Computed values

B3Nb3N8 (space group P-6) / GGA-PBEsol / hole mass (harmonic mean over directions) 1.087 m_e
Ga5InP2As4 (space group R3) / GGA-PBEsol / hole mass (harmonic mean over directions) 0.115 m_e
HfZrCl8 (space group P2), +3% biaxial strain parallel to (001) / rev-vdW-DF2 (remark: doubtful) / hole mass (harmonic mean over directions) 2.194 m_e
TlAlTi2S6 (space group Pmm2) / GGA-PBE (remark: doubtful: it relaxed to a cell whose proportions differ from the given one's by over 8%) / hole mass (harmonic mean over directions) 2.007 m_e / shear modulus (Hill average) 11.39 GPa / Young's modulus (Hill average) 28.35 GPa
γ-Si3N4, -1.2% biaxial strain parallel to (001) / GGA-PBEsol (remark: doubtful) / hole mass (harmonic mean over directions) 0.689 m_e
Mg2ZnO3 (space group P-3m1), +3% biaxial strain parallel to (0001) / revTPSS (remark: doubtful) / hole mass (harmonic mean over directions) 1.587 m_e
Bi2Sb2S3Te3 (space group Cm), -2% biaxial strain parallel to (010) / PBE+D3(BJ) / hole mass (harmonic mean over directions) 0.124 m_e / energy relative to the unstrained cell 5.366 meV/atom / mean in-plane stress, positive in tension -1.567 GPa
LiAgP2S6 (space group C2) / GGA-PBE (remark: doubtful) / hole mass (harmonic mean over directions) 1.026 m_e
Pb2ZrSnO6 (space group P4mm), uniaxially strained by -1.2% along [001] / GGA-PBEsol / hole mass (harmonic mean over directions) 0.662 m_e / energy relative to the unstrained cell 1.279 meV/atom / uniaxial stress, positive in tension -2.279 GPa
SnBiSbTe4, two-dimensional (2D) nanosheet / r²SCAN / hole mass (harmonic mean over directions) 0.154 m_e
InGaAlN3 (space group Cmc21), under biaxial strain of +1.5% in the (010) plane, other dimensions fixed / GGA-PBEsol (remark: doubtful) / hole mass (harmonic mean over directions) 0.466 m_e
Sc2GaAlO6 (space group P-6m2), uniaxially strained by -0.75% along [1-100] / r²SCAN / hole mass (harmonic mean over directions) 1.205 m_e / energy relative to the unstrained cell 0.433 meV/atom / uniaxial stress, positive in tension -1.741 GPa